crystal  space group  case  functional  remark  DOS near EF (about ±0.4 eV) [states/eV per atom]
GeS₂  Pa3̄, #205  -  MS2  -  0.293
NbBaP₂O₈  C2/m, #12  +1.5% uniaxial strain along [100]  r²SCAN+rVV10  doubtful: a missing or small moment may come from starting with too little spin, or none  0.441
Sc3SiC  Pm-3m  -  TPSS  -  0.437
Mo₃TiS₄Te₄  P3m1, #156  -  optB88-vdW  -  0.373